{"compound": "β-ZrF4(100)", "system": "reaction Zr* + 4 F* + 2 iPrOH(g) → Zr vacancy + ZrF2(OiPr)2(g) + 2 HF(g) at a top Zr atom (originally bonded to 6 F), 1.54 nm² cell", "method": "ωB97M-V//r2SCAN+rVV10", "remark": "r2SCAN+rVV10 missed its lab check on which materials etch", "overall reaction energy per removed atom [eV]": 4.21}
{"compound": "Al₂O₃(s)", "space_group": "R-3c", "system": "etch reaction 1/2 Al2O3(s) + 3 CF3COOH(g) → Al(CF3COO)3(g) + 1.5 H2O(g)", "method": "HSE06-D3(BJ)//r2SCAN+rVV10", "remark": "only r2SCAN+rVV10 has a lab check's verdict", "overall reaction energy per removed atom [eV]": 1.08}
{"compound": "bare MgO(100)", "system": "reaction Mg* + 2 CF3COOH(g) → Mg vacancy holding 2 H + Mg(CF3COO)2(g) at a top Mg atom (originally bonded to 5 O), 1.41 nm² cell", "method": "ωB97M-V//r2SCAN+rVV10", "remark": "r2SCAN+rVV10 missed its lab check on which materials etch", "overall reaction energy per removed atom [eV]": 0.61}
{"compound": "Ga₂O₃(010) (β phase, bare surface)", "system": "reaction Ga* + 3 HCl(g) + 2 NH3(g) → Ga vacancy holding 3 H + GaCl3(NH3)2(g) at a top Ga atom (originally bonded to 3 O), periodic surface cell, 1.37 nm² in area", "method": "HSE06-D3(BJ)//r2SCAN+rVV10", "remark": "not checked against measurements; the surface is metastable, as it has a lower form", "overall reaction energy per removed atom [eV]": -6.07}
{"compound": "TiO₂(s)", "space_group": "P42/mnm", "system": "etch reaction TiO2(s) + 4 CH3OH(g) → Ti(OCH3)4(g) + 2 H2O(g)", "method": "rev-vdW-DF2//r2SCAN+rVV10", "remark": "only r2SCAN+rVV10 has a lab check's verdict", "overall reaction energy per removed atom [eV]": 0.58}
{"compound": "MgCl₂(10-14)", "system": "reaction Mg* + 2 Cl* + CF3COOH(g) → Mg vacancy + MgCl(CF3COO)(g) + HCl(g) at a top Mg atom (originally bonded to 5 Cl), periodic surface cell, 1.56 nm² in area", "method": "HSE06-D3(BJ)//r2SCAN+rVV10", "remark": "r2SCAN+rVV10 missed its lab check on which materials etch", "overall reaction energy per removed atom [eV]": 3.29}
{"compound": "chlorinated m-HfO₂(-111) with 9.2 Cl/nm²", "system": "reaction Hf* + 4 Cl* + THF(g) → Hf vacancy + HfCl4(THF)(g) at a top Hf atom (originally bonded to 4 O and 3 Cl), periodic surface cell, 1.31 nm² in area", "method": "ωB97M-V//r2SCAN+rVV10", "remark": "not checked against measurements; includes the strain of a crowded layer; may include a rearrangement of the surface", "overall reaction energy per removed atom [eV]": 0.74}
{"compound": "CuCl2(001)", "system": "reaction Cu* + 2 Cl* + 2 NMe3(g) → Cu vacancy + CuCl2(NMe3)2(g) at a top Cu atom (originally bonded to 4 Cl), 1.67 nm² cell", "method": "HSE06-D3(BJ)//r2SCAN+rVV10", "remark": "not checked against measurements; a lower magnetic state may exist; its electronic state is in doubt", "overall reaction energy per removed atom [eV]": 1.34}
{"compound": "ScF₃(s)", "space_group": "Pm-3m", "system": "etch reaction ScF3(s) + 2 HNMe2(g) → ScF(NMe2)2(g) + 2 HF(g)", "method": "RPBE//r2SCAN+rVV10", "remark": "only r2SCAN+rVV10 has a lab check's verdict", "overall reaction energy per removed atom [eV]": 5.14}
{"compound": "InF₃(01-12)", "system": "reaction In* + 3 F* + 2 SiH4(g) → In vacancy + InH2F(g) + 2 SiH3F(g) at a top In atom (originally bonded to 6 F), periodic surface cell, 1.17 nm² in area", "method": "ωB97M-V//r2SCAN+rVV10", "remark": "r2SCAN+rVV10 missed its lab check on which materials etch", "overall reaction energy per removed atom [eV]": 3.04}
{"compound": "NiCl₂(s)", "space_group": "R-3m", "system": "etch reaction NiCl2(s) + 2 HBr(g) → NiBr2(g) + 2 HCl(g)", "method": "HSE06-D3(BJ)//r2SCAN+rVV10", "remark": "only r2SCAN+rVV10 has a lab check's verdict", "overall reaction energy per removed atom [eV]": 2.24}
{"compound": "fluorinated monoclinic ZrO2(-111), with 18.0 F per nm²", "system": "reaction Zr* + 4 F* + 2 HNMe2(g) → Zr vacancy + ZrF2(NMe2)2(g) + 2 HF(g) at a top Zr atom (originally bonded to already come out onto the surface, 6.4 Å from its site, and has 6 F), in a rebuilt form of the surface, 1.33 nm² cell", "method": "HSE06-D3(BJ)//r2SCAN+rVV10", "remark": "r2SCAN+rVV10 missed its lab check on which materials etch; the surface has many rebuilt forms, and lower ones may exist; the surface is metastable, as it has a lower form", "overall reaction energy per removed atom [eV]": 4.65}
{"compound": "LaF₃(0001)", "system": "reaction La* + 3 F* + 2 N2H4(g) → La vacancy + LaF3(N2H4)2(g) at a top La atom (originally bonded to 9 F), periodic surface cell, 1.33 nm² in area", "method": "HSE06-D3(BJ)//r2SCAN+rVV10", "remark": "not checked against measurements", "overall reaction energy per removed atom [eV]": 3.87}
{"compound": "fluorinated bixbyite In2O3(111), with 3.4 F per nm²", "system": "reaction In* + 3 F* + 3 SiCl4(g) → In vacancy + InCl3(g) + 3 SiFCl3(g) at a top In atom (originally bonded to 3 O and 3 F), 1.78 nm² cell", "method": "r2SCAN+rVV10", "remark": "this method missed its lab check on which materials etch", "overall reaction energy per removed atom [eV]": 3.17}
{"compound": "five-coordinate site of GaF₃(01-12)", "system": "reaction Ga* + 3 F* + TMEDA(g) → Ga vacancy + GaF3(TMEDA)(g) (TMEDA = tetramethylethylenediamine) at a top Ga atom (originally bonded to 5 F), periodic surface cell, 2.01 nm² in area", "method": "rev-vdW-DF2//r2SCAN+rVV10", "remark": "not checked against measurements", "overall reaction energy per removed atom [eV]": 1.71}
{"compound": "MgF₂(110)", "system": "reaction Mg* + 2 F* + SiH4(g) → Mg vacancy + MgHF(g) + SiH3F(g) at a top Mg atom (originally bonded to 5 F), periodic surface cell, 1.58 nm² in area", "method": "RPBE//r2SCAN+rVV10", "remark": "r2SCAN+rVV10 missed its lab check on which materials etch", "overall reaction energy per removed atom [eV]": 4.94}
{"compound": "fluorinated ZnO(10-10) in the wurtzite structure, 11.9×10¹⁴ F/cm²", "system": "reaction Zn* + 2 F* + Htfac(g) → Zn vacancy + ZnF(tfac)(g) + HF(g) (tfac = trifluoroacetylacetonate) at a top Zn atom (originally bonded to 4 F and 1 O), periodic surface cell, 1.34 nm² in area", "method": "RPBE//r2SCAN+rVV10", "remark": "r2SCAN+rVV10 missed its lab check on which materials etch; the surface is metastable, as it has a lower form", "overall reaction energy per removed atom [eV]": 1.19}
{"compound": "surface site with coordination number 5 on α-AlF₃(01-12)", "system": "reaction Al* + 3 F* + 2 Ga(NMe2)3(g) → Al vacancy + AlF(NMe2)2(g) + 2 GaF(NMe2)2(g) at a top Al atom (originally bonded to 5 F), periodic surface cell, 1.92 nm² in area", "method": "RPBE//r2SCAN+rVV10", "remark": "r2SCAN+rVV10 missed its lab check on which materials etch", "overall reaction energy per removed atom [eV]": 3.52}
{"compound": "Co(0001) with an adatom", "system": "reaction Co* + 2 HCl(g) + PMe3(g) → CoCl2(PMe3)(g) + H2(g) at the added Co atom (originally bonded to 3 Co), 1.31 nm² cell", "method": "r2SCAN+rVV10", "remark": "not checked against measurements; another spin state is close in energy", "overall reaction energy per removed atom [eV]": -1.50}
{"compound": "SnF4(001)", "system": "reaction Sn* + 4 F* + TMEDA(g) → Sn vacancy + SnF4(TMEDA)(g) (TMEDA = tetramethylethylenediamine) at a top Sn atom (originally bonded to 6 F), 1.65 nm² cell", "method": "rev-vdW-DF2//r2SCAN+rVV10", "remark": "not checked against measurements", "overall reaction energy per removed atom [eV]": 0.93}
{"compound": "HfF₄(s)", "space_group": "C2/c", "system": "etch reaction HfF4(s) + 4 HBr(g) → HfBr4(g) + 4 HF(g)", "method": "ωB97M-V//r2SCAN+rVV10", "remark": "only r2SCAN+rVV10 has a lab check's verdict", "overall reaction energy per removed atom [eV]": 3.54}
{"compound": "AgCl(100)", "system": "reaction Ag* + Cl* + SMe2(g) → Ag vacancy + AgCl(SMe2)(g) at a top Ag atom (originally bonded to 4 Cl), periodic surface cell, 1.81 nm² in area", "method": "rev-vdW-DF2//r2SCAN+rVV10", "remark": "not checked against measurements; the whole slab distorted, so it may not be the real surface", "overall reaction energy per removed atom [eV]": 0.94}
{"compound": "Cu(111) with an adatom", "system": "reaction Cu* + H(Me2amd)(g) → Cu(Me2amd)(g) + 0.5 H2(g) (Me2amd = N,N'-dimethylacetamidinate) at the added Cu atom (originally bonded to 3 Cu), 1.37 nm² cell", "method": "rev-vdW-DF2//r2SCAN+rVV10", "remark": "not checked against measurements", "overall reaction energy per removed atom [eV]": 2.13}
{"compound": "bulk CdF2", "space_group": "Fm-3m", "system": "etch reaction CdF2(s) + CH4(g) → CdF(CH3)(g) + HF(g)", "method": "r2SCAN+rVV10", "overall reaction energy per removed atom [eV]": 3.78}